Computed values

SrMgCu$_2$Hg$_2$ (space group No. 164) by PET-OMAD-S (machine-learned potential) → volume 20.9 Å3/atom